DFT results

Formula; Case; Theory; Remark; Result
a shorted capacitor of tetragonal (P4mm) PbZr0.5Ti0.5O3 (001) between V(001) electrodes; 16 cation planes thick, ending in (Zr,Ti)O2 below and PbO above, ordered alloy, bcc V strained to fit the film, single domain, polarized toward the top interface, planes counted from the interface that the polarization points away from; r²SCAN+rVV10; "not checked against measurements; the electrode is strained by up to 5.3%"; "out-of-plane polar displacement of cations relative to anions in cation layer 7 0.38 Å; out-of-plane polar displacement of cations relative to anions in cation layer 8 0.51 Å; out-of-plane polar displacement of cations relative to anions in cation layer 9 0.38 Å; out-of-plane polar displacement of cations relative to anions in cation layer 10 0.51 Å; out-of-plane polar displacement of cations relative to anions in cation layer 11 0.38 Å; out-of-plane polar displacement of cations relative to anions in cation layer 12 0.51 Å"
hexagonal wurtzite Al₀.₆₇Sc₀.₃₃N(0001) slab between the Ti-terminated (111) surfaces of two TiN electrodes shorted together; 8 cation planes thick, ordered alloy with zigzag chains of the rarer cation, rock-salt TiN strained to fit the film, abrupt single-domain model, polarized from bottom to top, with one added N atom in the top electrode, one per 55 Å², neutral cell, planes counted from the interface that the polarization points away from; r²SCAN+rVV10; "not checked against measurements; the electrode is strained by up to 5.6%"; "out-of-plane polar displacement of cations relative to anions in cation layer 7 0.53 Å; out-of-plane polar displacement of cations relative to anions in cation layer 8 0.57 Å"